Calculated properties

compound & space group & case & method & smallest vertical quasi-particle gap at the G₀W₀ level with an r²SCAN reference [eV] & E$_g$,dir − E$_g$ (G0W0 on r2SCAN) [eV] \\
\hline
orthorhombic KSrCl$_3$ & Cmcm & - & G₀W₀@r²SCAN & 8.51 & 0.00 \\
rhombohedral Ra$_3$Cd$_2$O$_3$S$_2$ & R3m & start: r²SCAN & G₀W₀@r²SCAN & 3.27 & 0.47 \\
tetragonal KAcF$_4$ & P4/mmm & - & G₀W₀@r²SCAN & 10.74 & 0.23 \\
KInSn2 & C2221 & start: r²SCAN & G₀W₀@r²SCAN & 0.81 & 0.29 \\